First-principles data

At the DFT (r2SCAN) level, ZnCd$_{2}$Te$_{3}$ (space group Cc, monoclinic) shows a formation energy of -0.6 eV/atom.